First-principles data

At the HSE06 level, sodalite-type Cd4Al6O12Te shows a theoretical bandgap of 3.87 eV.

At the r²SCAN level, an interstitial Be atom (Be_i) in magnesium silicide in Pnma shows a binding energy of a single interstitial Be atom of -1.18 eV, an effective volume of one added beryllium atom of 12.5 Å3 and a total magnetic moment of the cell with one extra Be atom relative to the pristine cell of 0.00 μ_B.

At the r²SCAN level, Tb2Pd5Ge2(001) surface in P4/mmm shows a surface energy σ of 1.25 J m-2.

At the PBEsol level, the (112) surface of HfIrGe in Pnma shows a surface energy σ of 1.89 J m-2.

According to r²SCAN, alpha-cadmium chromate(010) surface (spin polarization neglected) has a surface energy σ of 0.54 J m-2.

According to HSE06 (on a learned potential's structures, which DFT didn't relax again where its forces were small, with any size correction from that potential's own relaxations, and in HSE06's lattice), calcium orthogermanate in Pnma (ion: Cu, by: interstitial, directions: 1) has an Em (Cu_i, lowest-barrier path, HSE06) of 0.306 eV.

At the r²SCAN level, CrNi14Ge in P4/mmm shows a highest magnetic moment on any atom of 2.68 μ_B, a μ0M of 0.34 T, an absolute value of the spin polarization at EF of 72 % and an energy gain of the FM state over the most stable alternative spin configuration of -8 meV per magnetic atom.

According to r²SCAN+rVV10, wurtzite cadmium selenide has a flatness of the crystal's equilibrium form of 1 and an average surface energy of the equilibrium crystal shape of 0.51 J m-2.

According to r²SCAN+rVV10, TiMoB2(111) surface in Amm2 has a surface energy σ of 3.53 J m-2.

According to r²SCAN, PbB2Se4 in P21/c has a shear modulus of elasticity of 11 GPa and a tensile modulus of 28 GPa.

At the r²SCAN level, epsilon-tricopper antimonide shows a crystal density of 8.87 g/cm3, an energy above the lowest-energy combination of other phases of 100 meV per atom, an atomization energy per atom of 3.45 eV atom⁻¹ and a DOS at the Fermi level of 0.26 per eV per atom.

According to r²SCAN+D4, a neutral Te vacancy in BiGeTe3 in P-31m has a change in net spin moment caused by a single vacancy of 0.00 μ_B.